First-principles data

With HSEsol, we obtain for Ca2ScPd4Ge3 in P-4m2 an elastic constant C33 of 149.8 GPa, an elastic constant C44 of 31.69 GPa and a Poisson's ratio (Hill average) of 0.368.
Calculations on C substituting for N (site 2 of 3) in Al4N3P in Pm (1 in 12) with DFT (r2SCAN) yield a lattice constant a of 5.344 Å, a lattice constant b of 3.207 Å, a lattice constant c of 5.833 Å, a mean distance from the doped site to its 4 nearest neighbours of 1.916 Å and a change in volume per atom of 0.405 %.
Calculations on a neutral Mg vacancy in Mg2NiO3 in P-3m1 (54-atom cell) with PBEsol+U yield a net spin moment of the cell of 16 μB and a largest spin moment on one atom of 1.766 μB.
With DFT (r2SCAN), we obtain for the (001) surface of Nb4O5 in P42/nmc (7.2 Å film) a density of states within about 0.2 eV of the Fermi level of 0.243 states/eV per atom.
With DFT (r2SCAN), we obtain for a neutral Te vacancy in Sc2SbTe in R3m (28-atom cell) a density of states within about 0.4 eV of the Fermi level of 0.642 states/eV per atom.
With DFT (LDA), we obtain for a slab model of the (010) surface of Y2IrGe (about 8 Å thick (on the ordered crystal's own axes), with Co for the outermost Ir) a work function of 3.25 eV.
Calculations on a neutral In-on-Sb antisite (InSb) (site 1 of 2) in monoclinic ordered InAs0.4Sb0.6 in Cm (30-atom cell, from the pure elements) with MACE-MPA-0 (machine-learned potential) yield a formation energy of 0.87 eV.
Experimentally, undoped ZrS3 (monoclinic, P21/m) has an optical gap of 2.17 eV (single crystal, optical transmission). With CAM-B3LYP, we obtain for Fe substituting for S (site 1 of 3) in ZrS3 in P21/m (4.17% Fe) (remark: doubtful: the k-mesh, or the interpolation on it, may be too coarse) a computed widest gap near the Fermi level of 4.462 eV and a computed gap between filled and empty levels of 4.462 eV.